{"formula": "bare monoclinic-phase ZrO2 (-111) substrate", "case": "surface O atom (bonded to 2 Zr, and to Ge of the adsorbate; 0.1 Å above the adsorbate-free surface's top heavy atom) beside reacted GeCl4 (split into Cl3Ge (on O and Zr) and Cl (on Zr)), surface coverage 0.75 nm⁻²", "xc": "r2SCAN ΔSCF on r2SCAN+rVV10 geometries", "remark": "its lab check passed, but had no case like this; other products may be lower", "O 1s BE (vs. E_vac of the adsorbate-free surface, one-point calibration to experiment) [eV]": 536.52, "ΔBE(O 1s) vs. the substrate peak [eV]": 1.37, "ΔBE_initial(O 1s) vs. substrate peak [eV]": 0.93, "screening component of the substrate-referenced oxygen 1s binding-energy shift [eV]": 0.44}
{"formula": "(110) surface of molybdenum with a 2×1 superstructure of oxygen in threefold hollows at half-monolayer coverage", "case": "O atom (in C12H10Co2O6; bonded to C, and to 2 Mo of the surface) of reacted dicobalt hexacarbonyl tert-butylacetylene (rearranged), surface coverage 0.55 nm⁻²", "xc": "RPBE ΔSCF on r2SCAN+rVV10 geometries", "remark": "its lab check passed, but had no case like this; other products may be lower", "binding energy of the O 1s photoemission line (zero at the Fermi level, calibrated using one measured line) [eV]": 531.53}
{"formula": "amorphous HfO2 bearing 6.7 fluorine atoms per square nanometer", "case": "O atom (bonded to Mo, and to Hf of the surface; one of 2 alike) of intact adsorbed MoO2Cl2, surface coverage 0.84 nm⁻²", "xc": "HSE06 ΔSCF on r2SCAN+rVV10 geometries", "remark": "its lab check passed, but had no case like this; one small patch, and a learned potential made the glass; the surface is metastable, as it has a lower form; at best metastable, as a reacted form is lower; less sure, as electrons probably drifted into a level that the hole pulls down", "O 1s BE (vs. E_vac of the adsorbate-free surface, one-point calibration to experiment) [eV]": 538.29, "ΔBE(O 1s) vs. the substrate peak [eV]": 2.66}
{"formula": "hydroxylated α-cristobalite SiO2(101) (single silanols, 4.9 OH/nm²)", "case": "surface O atom (bonded to Si, and to Y of the adsorbate; accepting an H bond from O; 0.3 Å below the adsorbate-free surface's top heavy atom) beside the adsorbed product of the step O-H* + Y(MeCp)3 → O-Y(MeCp)2* + MeCpH, surface coverage 0.61 nm⁻²", "xc": "HSE06 ΔSCF on r2SCAN+rVV10 geometries", "remark": "its lab check passed, but had no case like this; the product may have lower forms", "O 1s BE (vs. E_vac of the adsorbate-free surface, one-point calibration to experiment) [eV]": 535.70, "ΔBE(O 1s) vs. the substrate peak [eV]": -2.25}
{"formula": "fluorinated ZnO(10-10) (wurtzite) with F at 11.9 per nm²", "case": "surface O atom (bonded to 4 Zn; 1.6 Å below the adsorbate-free surface's top heavy atom) beside intact adsorbed aniline, surface coverage 0.75 nm⁻²", "xc": "PBEsol ΔSCF on r2SCAN+rVV10 geometries", "remark": "its lab check passed, but had no case like this; the surface is metastable, as it has a lower form; a bond of the surface opens", "O 1s BE (vs. E_vac of the adsorbate-free surface, one-point calibration to experiment) [eV]": 537.32, "ΔBE(O 1s) vs. the substrate peak [eV]": 0.13}
{"formula": "bare Si0.5Ge0.5(100) slab with surface dimers buckled in a p(2 × 2) pattern", "case": "O atom (bonded to Mo, and to Si of the surface) of intact adsorbed MoO2Cl2, surface coverage 0.82 nm⁻²", "xc": "PBEsol ΔSCF on r2SCAN+rVV10 geometries", "remark": "its lab check passed, but had no case like this; one random arrangement of the alloy; at best metastable, as a reacted form is lower; less sure, as electrons probably drifted into a level that the hole pulls down", "O 1s BE (vs. E_vac of the adsorbate-free surface, one-point calibration to experiment) [eV]": 536.05}
{"formula": "hydroxylated hexagonal La2O3(0001), with 10.0 OH per nm²", "case": "surface O atom (bonded to 5 La; 3.2 Å below the adsorbate-free surface's top heavy atom) beside the adsorbed product of the step O-H* + O-Hf(C5H5)(NMe2)2* → (O)2Hf(C5H5)(NMe2)* + HNMe2 (earlier: HfCp(NMe2)3 binds at O-H and loses NMe2 as HNMe2), coverage 0.83 per nm²", "xc": "PBEsol ΔSCF on r2SCAN+rVV10 geometries", "remark": "its lab check passed, but had no case like this; one of several forms of this termination; the surface is metastable, as it has a lower form; the product may have lower forms; a little less sure, as it converged slowly", "O 1s BE (vs. E_vac of the adsorbate-free surface, one-point calibration to experiment) [eV]": 531.95}
{"formula": "bare β-Si3N4(0001)", "case": "O atom (in OH; bonded to H, and to Si of the surface; donating an H bond to N; one of 2 alike) of reacted H2O2 (split into 2 × OH (on Si)), coverage 0.67 per nm²", "xc": "PBEsol ΔSCF on r2SCAN+rVV10 geometries", "remark": "its lab check passed, but had no case like this; the surface is metastable, as it has a lower form; other products may be lower", "O 1s BE (vs. E_vac of the adsorbate-free surface, one-point calibration to experiment) [eV]": 536.25}
{"formula": "(2×1)-reconstructed Si(100) surface with one Si–OH and one Si–H per dimer, all Si–OH on the same side of the row", "case": "surface O atom (bonded to H and Si, and to Al of the adsorbate; donating an H bond to O; level with the adsorbate-free surface's top heavy atom) beside intact adsorbed Al(NMe2)3, surface coverage 0.85 nm⁻²", "xc": "PBEsol ΔSCF on r2SCAN+rVV10 geometries", "remark": "its lab check passed, but had no case like this; the surface is metastable, as it has a lower form; at best metastable, as a reacted form is lower", "O 1s BE (vs. E_vac of the adsorbate-free surface, one-point calibration to experiment) [eV]": 537.41}
{"formula": "hydroxylated bixbyite In2O3(111) surface with 3.4 bridging OH groups per nm²", "case": "O atom (in HO2; bonded to H and O, and to In of the surface) of the adsorbed product of the step OH* + H2O2 → OOH* + H2O, surface coverage 0.56 nm⁻²", "xc": "HSE06 ΔSCF on r2SCAN+rVV10 geometries", "remark": "the product may have lower forms; less sure, as electrons probably drifted into a level that the hole pulls down", "O 1s BE (vs. E_vac of the adsorbate-free surface, one-point calibration to experiment) [eV]": 538.32, "ΔBE(O 1s) vs. the substrate peak [eV]": 4.49}
{"formula": "hydroxylated (010) surface of β-Ga2O3 with OH densities of 5.8 nm⁻² (terminal) and 5.8 nm⁻² (bridging)", "case": "surface O atom (bonded to H and Ga, and to Ga of the adsorbate; 0.3 Å below the adsorbate-free surface's top heavy atom) beside the adsorbed product of the step O-GaMe2* + N2O → O-GaMe(OMe)* + N2 (earlier: GaMe3 binds at O-H and loses Me as CH4), surface coverage 0.73 nm⁻²", "xc": "HSE06 ΔSCF on r2SCAN+rVV10 geometries", "remark": "its lab check passed, but had no case like this; the product may have lower forms", "O 1s BE (vs. E_vac of the adsorbate-free surface, one-point calibration to experiment) [eV]": 537.91, "ΔBE(O 1s) vs. the substrate peak [eV]": 2.15}
{"formula": "(010)-oriented monoclinic ZrO2 between two (001)-oriented TiN electrodes", "case": "O atom (bonded to 1 Al at 1.89 Å, 3 Zr at 2.19 to 2.38 Å and 1 Ti at 2.23 Å; bonded to the added Al; 2.2 Å into the monoclinic ZrO2(010) from the electrode's outer plane) at Al on N's site (2.4 Å into the monoclinic ZrO2(010) from the electrode's outer plane) in a stack", "xc": "r2SCAN ΔSCF", "remark": "atoms' shifts narrowly missed their lab check; one small model of the interface; the stack has a lower, rebuilt form; includes a wider rearrangement of the stack; atoms move off their sites; the stack's own moments are left out; the oxide's binding energies are probably too high", "O 1s CEBE (zero at EF, scale calibrated to one measured line) [eV]": 531.82}
{"formula": "bare TiN(100)", "case": "O atom (bonded to C, and to Ti of the surface) of intact adsorbed COS, coverage 0.86 per nm²", "xc": "r2SCAN ΔSCF on r2SCAN+rVV10 geometries", "remark": "its lab check passed, but had no case like this", "binding energy of the O 1s photoemission line (zero at the Fermi level, calibrated using one measured line) [eV]": 531.31}
{"formula": "bare Pt(111)", "case": "O atom (bonded to 3 Pt of the surface) of the adsorbed product of the step OMe* → O* + CH3* (earlier: OMe is adsorbed alone), coverage 0.94 per nm²", "xc": "PBEsol ΔSCF on r2SCAN+rVV10 geometries", "remark": "the program warned about the relaxation's electronic state; the product may have lower forms", "binding energy of the O 1s photoemission line (zero at the Fermi level, calibrated using one measured line) [eV]": 530.23}
{"formula": "TiN(001)/a-Al2O3/TiN(001) stack with 5.2 extra O atoms per nm²", "case": "O atom (bonded to 1 Ti at 1.85 Å and 2 Al at 1.98 to 2.00 Å; bonded to the added Ti; 3.9 Å into the amorphous Al2O3 from the electrode's outer plane) at Ti on Al's site (2.2 Å into the amorphous Al2O3 from the electrode's outer plane) in a stack", "xc": "PBEsol ΔSCF on r2SCAN geometries", "remark": "atoms' shifts narrowly missed their lab check; one small model of the interface; the stack has a lower, rebuilt form; the oxide's binding energies are probably too high", "O 1s CEBE (zero at EF, scale calibrated to one measured line) [eV]": 530.31}
{"formula": "amorphous InGaZnO4 with 6.9 OH per nm²", "case": "surface O atom (bonded to H and Ga, and to W of the adsorbate; donating an H bond to O; 1.4 Å below the adsorbate-free surface's top heavy atom) beside the adsorbed product of the step O-W(NtBu)2(NMe2)* + H2O → O-W(NtBu)2(OH)* + HNMe2 (earlier: W(NtBu)2(NMe2)2 binds at O-H and loses NMe2 as HNMe2), coverage 0.86 per nm²", "xc": "PBEsol ΔSCF on r2SCAN+rVV10 geometries", "remark": "its lab check passed, but had no case like this; one small patch, and a learned potential made the glass; the surface is metastable, as it has a lower form; the product may have lower forms", "O 1s BE (vs. E_vac of the adsorbate-free surface, one-point calibration to experiment) [eV]": 535.81, "ΔBE(O 1s) vs. the substrate peak [eV]": 1.17}